Computed values

Ga3AlP4 [P-43m], Sb on Al's site, an ordered alloy / DFT (r2SCAN) / Bader charge of the Sb atom in charge state +2 0.87 e / Bader charge of the Sb atom in charge state +1 0.81 e / Bader charge of the Sb atom in charge state 0 0.77 e